First-principles data

calcite-type InBO3 (R-3c) by DFT-r2SCAN -> ε_elec from r2SCAN 3.42
Ag2HfS3 (Cmce) by DFT-r2SCAN -> formation energy -1.0 eV/atom
VRuTe3 (P2_1/m) by r2SCAN+rVV10 -> shear elastic modulus 20 GPa, modulus of elasticity 51 GPa
W7RuS16 (Cm), (001)-oriented surface by r2SCAN+rVV10 -> surface energy γ 0.2 J/m2
TaZrN2 (P4/mmm) by DFT-r2SCAN -> magnetization M 0.0 μB per atom
MgO2 (Pa-3) by DD-RSH-CAM -> calculated Eg^dir − Eg (DD-RSH-CAM) 0.13 eV
Tl2BaSb (P4/mmm) by r2SCAN+rVV10 -> bulk modulus 34 GPa
KSbTeO6 (P-6c2), (0001)-oriented surface by r2SCAN+rVV10 (remark: may be polar) -> surface energy γ 1.1 J/m2